DFT results

Calculations on the (011) surface of monoclinic CuNb2O6 [P21/c] (ending in O over O and O, from the bulk band edges) with HSE06 hybrid DFT yield an E_vac − E_VBM of 7.71 eV.